Calculated properties

At the SevenNet-0+D3(BJ) (machine-learned potential) level, Nb2Co2SnPb (P-4m2) shows a mixing energy relative to NbCoSn and NbCoPb in the F$\bar{4}$3m structure of 3.355 meV atom⁻¹.